PBE0-D3(BJ)/SMD//B3LYP-D4 run on the aqueous reaction CH3C(O)OOH + Si(OH)2(CH3)(OSiH3) → CH3COOH + Si(OH)2(OCH3)(OSiH3), undissociated molecules at 1 mol/L in pure water, no explicit solvent (remark: checked against only a few measurements) finished: change in Gibbs energy on reaction at 25 °C = -321.6 kJ/mol